Simulation summary

Crystal & Symmetry & System & Functional & Remark & Isotropic hyperfine coupling constant of ¹⁷⁷Hf [MHz] & Dipolar ¹⁷⁷Hf hyperfine coupling constant T (A∥ = a$_{iso}$ + 2T) [MHz] \\
\hline
monoclinic HfO$_{2}$ & P2$_{1}$/c, monoclinic & defect pair of substitutional Sc on the Hf site and an O-site vacancy, charge 0, spin 1/2, on the O site with 3 Hf at a mean 2.08 Å, about C1 symmetry, nucleus: Hf with 6 O at 2.03 to 2.22 Å, with the most spin & PBEsol on HSE06 geometries & hardly checked against measurements for such a metal; the orbital term is left out, and may be large; the isotropic part lacks core polarization & 179 & 13.4 \\